{"compound": "In15CuAg16Te24Se8", "space_group": "P1", "method": "r2SCAN+rVV10", "remark": "the magnetic order is undecided", "magnetization M [μ_B/atom]": 0.0}
{"compound": "W2BaO6", "space_group": "C2/m", "method": "r²SCAN", "magnetization M [μ_B/atom]": 0.0}
{"compound": "Ba2Cu2HfSe5", "space_group": "C2/m", "method": "HSE", "magnetization M [μ_B/atom]": 0.0}
{"compound": "ZrBeB", "space_group": "P63/mmc", "method": "r²SCAN", "magnetization M [μ_B/atom]": 0.0}
{"compound": "stannite CdCu2GeTe4", "method": "GGA-PBEsol", "magnetization M [μ_B/atom]": 0.0}
{"compound": "LiAg5Cd4", "space_group": "P-1", "method": "r²SCAN", "magnetization M [μ_B/atom]": 0.0}
{"compound": "Hf5CrSr24O36", "space_group": "P-3", "method": "r2SCAN0", "remark": "the magnetic order is undecided", "magnetization M [μ_B/atom]": 0.0}
{"compound": "GeAs4Te7", "space_group": "P-3m1", "method": "optB86b-vdW", "magnetization M [μ_B/atom]": 0.0}
{"compound": "RuCaO4", "space_group": "Pbcn", "method": "r²SCAN", "magnetization M [μ_B/atom]": 0.0}
{"compound": "SnNiMgO4", "space_group": "P4122", "method": "r²SCAN", "magnetization M [μ_B/atom]": 0.0}
{"compound": "W7Sb(P2O7)8", "space_group": "P-1", "method": "r2SCAN+U", "remark": "the magnetic order is undecided", "magnetization M [μ_B/atom]": 0.1}
{"compound": "Zn7Mg40SrN32", "space_group": "Imm2", "method": "r2SCANh", "magnetization M [μ_B/atom]": 0.0}
{"compound": "AlHg2AgS4", "space_group": "Pmn21", "method": "HSE", "magnetization M [μ_B/atom]": 0.0}
{"compound": "Ta8Ba2O11", "space_group": "I4/mmm", "method": "r²SCAN", "magnetization M [μ_B/atom]": 0.0}
{"compound": "Y2BaF8", "space_group": "C2/m", "method": "r²SCAN", "magnetization M [μ_B/atom]": 0.0}
{"compound": "sillenite-type Bi12GeO20", "method": "r²SCAN", "magnetization M [μ_B/atom]": 0.0}
{"compound": "ZnMn7N2", "space_group": "P4/mmm", "method": "r2SCAN+rVV10", "magnetization M [μ_B/atom]": 1.2}
{"compound": "CuNi2Ca4C5", "space_group": "C2/m", "method": "r²SCAN", "magnetization M [μ_B/atom]": 0.0}
{"compound": "h-BN-type ZnO", "experimental value": "ZnO (P63mc): saturation moment per atom 0.0045 μB (298 K, defect-induced, 480 nm sputtered oxygen-tuned film; thicker films diamagnetic, SQUID magnetometry)", "method": "r2SCAN+rVV10", "magnetization M [μ_B/atom]": 0.0}
{"compound": "RbO3", "space_group": "P21", "method": "r²SCAN", "magnetization M [μ_B/atom]": 0.0}
{"compound": "CoSiO3", "space_group": "Pbca", "method": "r²SCAN", "magnetization M [μ_B/atom]": 0.0}
{"compound": "Y4Ni2C5", "space_group": "Pmm2", "method": "r²SCAN", "magnetization M [μ_B/atom]": 0.0}
{"compound": "WCaBa2O6", "space_group": "I4/m", "method": "r²SCAN", "magnetization M [μ_B/atom]": 0.0}
{"compound": "Er2TeSe2", "space_group": "Immm", "method": "r2SCAN+rVV10", "remark": "4f moments left out", "magnetization M [μ_B/atom]": 0.0}
{"compound": "Mo2ZrO8", "space_group": "C2/m", "method": "optB86b-vdW", "magnetization M [μ_B/atom]": 0.0}
{"compound": "GaMo2B", "space_group": "P63/mmc", "method": "r²SCAN", "magnetization M [μ_B/atom]": 0.0}
{"compound": "half-Heusler InLiGe", "method": "r2SCAN+rVV10", "magnetization M [μ_B/atom]": 0.0}
{"compound": "PtPdTe3", "space_group": "R-3m", "method": "r2SCAN+rVV10", "magnetization M [μ_B/atom]": 0.0}
{"compound": "ReLu2C2", "space_group": "Pnma", "method": "r²SCAN", "magnetization M [μ_B/atom]": 0.0}
{"compound": "AlPd2Ca2", "space_group": "C2/c", "method": "r2SCAN+rVV10", "magnetization M [μ_B/atom]": 0.0}
{"compound": "ZnZr3", "space_group": "I4/mmm", "method": "r²SCAN", "magnetization M [μ_B/atom]": 0.0}
{"compound": "NbBi24As7S48", "space_group": "P1", "method": "r2SCAN+rVV10", "magnetization M [μ_B/atom]": 0.0}